Calculated properties

Formula; Space group; System; Theory; Remark; m_e* [m₀]
Ba1 Ca1 Mg1 Mo1 O6; F-43m, cubic; -; TASK; -; 1.18
Ga1 In1 O6 Sc2; R-3, rhombohedral; -; WC; -; 0.46
Al1 Cu1 Ga1 Li1 Se4; I-4, tetragonal; -; PBEsol+U; -; 0.16
Ge1 In1 Te3; P-31m, trigonal; 2D sheet, 2 layers; LDA; -; 0.08
SnGeSe3; P21/c; sheet, 1 layer; HISS; -; 0.66
AgSbS; Pnma; -; r2SCAN; doubtful; 0.09
O4 S3 Se1 Te4; Cm, monoclinic; -; r2SCAN+D3(BJ); doubtful; 0.29
Au1 I1; C2/m, monoclinic; 2D sheet, 1 layer; HSE06+D3(BJ); doubtful; 1.19
Hg2 S4 Si1; I-42m, tetragonal; -; r2SCAN-L; -; 0.21
Ge1 Se8 Si2 Sn1; C2, monoclinic; -; BEEF-vdW; -; 0.81
o-SiP2; Pnma, orthorhombic; 2D sheet, 1 layer; HSE06+D3(BJ); -; 0.25
Cs1 H4 Pd1 Rb1; P-4n2, tetragonal; -; SCAN; -; 1.06
Al2 In1 N4 Y1; P2/m, monoclinic; -; WC; -; 0.30
Cd4 S1 Se2 Te1; I-42m, tetragonal; -; r2SCAN; -; 0.10
Hf1 O6 Si1 Zn2; R3, rhombohedral; -; r2SCAN; -; 0.38
In1 S1 Sb1 Te2; Pm, monoclinic; -; r2SCAN+D3(BJ); -; 0.22
Cd4 Se5 Te1 Zn2; Cm, monoclinic; -; r2SCAN; -; 0.10
Ba3 Ge1 O9 Si2; R-3m, rhombohedral; -; mBJ; -; 0.43
Cd1 Pb5 S6; C2/m, monoclinic; -; r2SCAN; doubtful; 0.22
ScInW2O8; P-3m1; -; vdW-DF-cx; -; 1.21
Ga2 Se5; C2/m, monoclinic; -; rev-vdW-DF2; -; 0.18
O2 Pb1 S2 Sr1 Zn2; P3m1, trigonal; 2D sheet, 1 layer; LDA; -; 0.61
Al1 Ga1 In2 S3 Se1; -; 2D sheet; TPSS; -; 0.27
ScF3; Pm-3m; -; HSE06; doubtful; 1.55
Al2 In2 S3 Se1; -; 2D sheet; LDA; -; 0.41
As1 In2 K2 P1; P-1, triclinic; -; r2SCAN; doubtful; 0.22
SnGe4S4Te; R3m; -; PBEsol; doubtful: the gap is so narrow that the bands may be inverted; 0.11
InSb3S6; P21/m; -; rVV10; -; 0.39
Cd1 P1 Sb1; C2, monoclinic; -; MS0; doubtful; 0.21
Br4 I2 Rb2 Ti1; C2/m, monoclinic; -; AM05; doubtful; 1.89
As1 In5 P2 Sb2; Imm2, orthorhombic; -; HISS; -; 0.05
ordered Mg0.5Cd0.5I2; P2/m, monoclinic; -; r2SCAN+D3(BJ); -; 0.40